Simulation summary

Task: estimate the DFT-r2SCAN result for YIr₄Ga₆ (P-6m2).
Answer: states at the Fermi level 0.41 per eV per atom

Task: estimate the DFT-r2SCAN result for La3MgAlS7 (P63).
Answer: shear modulus 31.0 GPa, Young's modulus 79.0 GPa, Poisson ratio 0.28, density 4.13 g/cm³, hydrostatic bulk modulus 57.8 GPa and universal anisotropy index 0.73

Task: estimate the DFT-r2SCAN result for LiSr2Co2N3 (C2/c).
Answer: energy of formation -0.58 eV/atom

Task: estimate the r2SCAN+rVV10 result for Na₃Er₂SbTe₆ (C2/m).
Answer: energy of formation -1.21 eV/atom